Computed values

1. (110) surface of aluminum, initially bare, with 2.2 bromine atoms added per square nanometer, recoil ejection of AlBr from the surface, whole AlBr group kicked along the outward surface normal, 7 Al–Al bonds to the surface, group's Al atom 2.31 Å below the topmost atom, 0.90 nm² cell, 0 K: r²SCAN molecular dynamics (remark: not checked against measurements) outward kinetic energy left to the AlBr once it has escaped (estimated after a recoil of 2.786 eV) 0.07 eV, outward kinetic energy left to the AlBr once it has escaped (estimated after a recoil of 2.963 eV) 0.24 eV, outward kinetic energy left to the AlBr once it has escaped (estimated after a recoil of 3.71 eV) 0.98 eV